formula & symmetry & theory & remark & result \\
\hline
La$_4$Y$_5$ & I4/mmm & r2SCAN & metallic, and in good metals electrons carry most of the heat & K/μ 1.42; speed of longitudinal sound waves 3.39 km/s; S-wave velocity V$_S$ 2.04 km/s; Debye sound velocity v$_D$ 2.26 km/s; Debye temperature θ$_D$ 204 K; minimum lattice thermal conductivity κ$_{min}$ 0.38 W/m·K \\
La$_6$Pd$_5$Pt & Immm & r2SCAN & - & average volume of lanthanum atoms by Bader partitioning 22.0 Å^3; average volume of palladium atoms by Bader partitioning 26.9 Å^3; average volume of platinum atoms by Bader partitioning 29.4 Å^3 \\
Mg$_8$Pt$_2$Au & C2/m & r2SCAN & - & E$_f$ -0.57 eV atom⁻¹ \\
CsTeF$_5$ & Pnma & r2SCAN & - & number of electrons in occupied 2p states per F atom 5.6; centre of gravity of the occupied F 2p states with respect to the top of the valence band -2.93 eV \\